{"formula": "Nb8Pd", "sg": "Fmmm", "case": "(001) surface, 13.7 Å film", "xc": "DFT (r2SCAN)", "average nearest-neighbor distance ⟨d_NN⟩ [Å]": 2.769, "slab thickness between the outermost nuclei [Å]": 11.37, "shortest nearest-neighbor distance [Å]": 2.726}
{"formula": "(100) monoclinic InGa₄Al surface", "sg": "#12", "case": "13.5 Å film", "xc": "DFT (PBEsol)", "average nearest-neighbor distance ⟨d_NN⟩ [Å]": 2.738, "slab thickness between the outermost nuclei [Å]": 12.07, "shortest nearest-neighbor distance [Å]": 2.650}
{"formula": "(100) orthorhombic Sc₂Co₂Zn surface", "sg": "#71", "case": "9.8 Å film", "xc": "DFT (r2SCAN)", "average nearest-neighbor distance ⟨d_NN⟩ [Å]": 2.414, "slab thickness between the outermost nuclei [Å]": 7.880, "shortest nearest-neighbor distance [Å]": 2.202}
{"formula": "(101̄0) trigonal Pb₆Se₅Te surface", "sg": "#164", "case": "3.8 Å film", "xc": "DFT (r2SCAN)", "average nearest-neighbor distance ⟨d_NN⟩ [Å]": 2.769, "slab thickness between the outermost nuclei [Å]": 3.777, "shortest nearest-neighbor distance [Å]": 2.657}
{"formula": "hexagonal pentacopper silicide (Cu₅Si)", "sg": "#189", "case": "(101̄0) surface, 7.6 Å film", "xc": "DFT (r2SCAN)", "average nearest-neighbor distance ⟨d_NN⟩ [Å]": 2.419, "slab thickness between the outermost nuclei [Å]": 6.178, "shortest nearest-neighbor distance [Å]": 2.375}
{"formula": "RuIn₃", "case": "thin (100)-oriented layer, about 7 Å thick, with Cd for the outermost In", "xc": "DFT (PBEsol)", "average nearest-neighbor distance ⟨d_NN⟩ [Å]": 2.689, "z_max − z_min of the atomic positions [Å]": 6.041, "nearest-neighbour separation between a substitutional atom and the host film [Å]": 2.705}
{"formula": "(101̄0) hexagonal cesium vanadium trichloride surface", "case": "12.4 Å film", "xc": "hybrid DFT (HSE06)", "remark": "not the ground state", "average nearest-neighbor distance ⟨d_NN⟩ [Å]": 2.712, "slab thickness between the outermost nuclei [Å]": 10.29, "shortest nearest-neighbor distance [Å]": 2.484}
{"formula": "(311) Cu3Au-type VPt₃ surface", "case": "4.7 Å film", "xc": "DFT (PBEsol)", "average nearest-neighbor distance ⟨d_NN⟩ [Å]": 2.423, "slab thickness between the outermost nuclei [Å]": 3.064, "shortest nearest-neighbor distance [Å]": 2.328}
{"formula": "(001) monoclinic Hf₂IrPd surface", "sg": "#12", "case": "6.6 Å film", "xc": "DFT (r2SCAN)", "average nearest-neighbor distance ⟨d_NN⟩ [Å]": 2.690, "slab thickness between the outermost nuclei [Å]": 6.038, "shortest nearest-neighbor distance [Å]": 2.648}
{"formula": "(100) tetragonal Au₆AgIn₂ surface", "sg": "#136", "case": "17.8 Å film", "xc": "DFT (PBEsol)", "average nearest-neighbor distance ⟨d_NN⟩ [Å]": 2.846, "slab thickness between the outermost nuclei [Å]": 16.48, "shortest nearest-neighbor distance [Å]": 2.757}
{"formula": "PdAuIn₂", "case": "thin (110)-oriented layer, about 12 Å thick, with Ag for the outermost In", "xc": "DFT (PBEsol)", "average nearest-neighbor distance ⟨d_NN⟩ [Å]": 2.719, "z_max − z_min of the atomic positions [Å]": 9.413, "nearest-neighbour separation between a substitutional atom and the host film [Å]": 2.776}
{"formula": "tetragonal Cu₂MoSe₄", "sg": "#121", "case": "nanosheet, 1 layer", "xc": "r2SCAN+rVV10", "average nearest-neighbor distance ⟨d_NN⟩ [Å]": 2.372, "z_max − z_min of the atomic positions [Å]": 2.804, "lattice parameter along the a axis [Å]": 5.503}
{"formula": "(100) monoclinic Hf₂Nb₃C₂N₃ surface", "sg": "#12", "case": "13.8 Å film", "xc": "DFT (r2SCAN)", "average nearest-neighbor distance ⟨d_NN⟩ [Å]": 2.122, "slab thickness between the outermost nuclei [Å]": 12.58, "shortest nearest-neighbor distance [Å]": 1.958}
{"formula": "(112̄0) hexagonal Ba₂AuCuAs₂ surface", "sg": "#187", "case": "11.0 Å film", "xc": "DFT (r2SCAN)", "average nearest-neighbor distance ⟨d_NN⟩ [Å]": 2.724, "slab thickness between the outermost nuclei [Å]": 9.448, "shortest nearest-neighbor distance [Å]": 2.366}
{"formula": "(100) tetragonal BaGaAl surface", "sg": "#129", "case": "6.7 Å film", "xc": "DFT (r2SCAN)", "average nearest-neighbor distance ⟨d_NN⟩ [Å]": 2.905, "slab thickness between the outermost nuclei [Å]": 4.940, "shortest nearest-neighbor distance [Å]": 2.614}
{"formula": "(100) tetragonal BaZn₂Si₂ surface", "sg": "#139", "case": "4.4 Å film", "xc": "DFT (r2SCAN)", "average nearest-neighbor distance ⟨d_NN⟩ [Å]": 2.615, "slab thickness between the outermost nuclei [Å]": 2.807, "shortest nearest-neighbor distance [Å]": 2.373}
{"formula": "SnGe3C2", "sg": "P3m1", "case": "(11-20) surface, 5.4 Å film", "xc": "DFT (r2SCAN)", "average nearest-neighbor distance ⟨d_NN⟩ [Å]": 1.928, "slab thickness between the outermost nuclei [Å]": 4.091, "shortest nearest-neighbor distance [Å]": 1.489}
{"formula": "Pd₂Au₅Ag₂", "case": "thin (001)-oriented layer, about 8 Å thick (on the ordered crystal's own axes), with Cu for the outermost Au", "xc": "DFT (PBEsol)", "average nearest-neighbor distance ⟨d_NN⟩ [Å]": 2.588, "z_max − z_min of the atomic positions [Å]": 6.244, "nearest-neighbour separation between a substitutional atom and the host film [Å]": 2.485}
{"formula": "(112̄0) rhombohedral Be₂Zn₃Se₅ surface", "sg": "#160", "case": "5.8 Å film", "xc": "hybrid DFT (HSE06)", "average nearest-neighbor distance ⟨d_NN⟩ [Å]": 2.294, "slab thickness between the outermost nuclei [Å]": 4.389, "shortest nearest-neighbor distance [Å]": 2.151}
{"formula": "(110) cubic CoPtSi surface", "sg": "#216", "case": "7.7 Å film", "xc": "DFT (PBEsol)", "average nearest-neighbor distance ⟨d_NN⟩ [Å]": 2.341, "slab thickness between the outermost nuclei [Å]": 5.839, "shortest nearest-neighbor distance [Å]": 2.321}
{"formula": "Y4Au3Zn", "sg": "P4/mmm", "case": "(110) surface, 12.6 Å film", "xc": "DFT (r2SCAN)", "average nearest-neighbor distance ⟨d_NN⟩ [Å]": 3.004, "slab thickness between the outermost nuclei [Å]": 10.19, "shortest nearest-neighbor distance [Å]": 2.933}
{"formula": "(001) monoclinic InGa₂AlSe₆ surface", "sg": "#15", "case": "6.5 Å film", "xc": "DFT (r2SCAN)", "average nearest-neighbor distance ⟨d_NN⟩ [Å]": 2.412, "slab thickness between the outermost nuclei [Å]": 5.986, "shortest nearest-neighbor distance [Å]": 2.359}
{"formula": "Mo2Se3Te", "sg": "P2/m", "case": "sheet, 3 layers", "xc": "HSE06+D3", "average nearest-neighbor distance ⟨d_NN⟩ [Å]": 2.537, "z_max − z_min of the atomic positions [Å]": 17.00, "average layer-to-layer distance [Å]": 6.741}
{"formula": "(001) orthorhombic ScSbTe surface", "sg": "#62", "case": "14.5 Å film", "xc": "DFT (r2SCAN)", "average nearest-neighbor distance ⟨d_NN⟩ [Å]": 2.912, "slab thickness between the outermost nuclei [Å]": 13.88, "shortest nearest-neighbor distance [Å]": 2.804}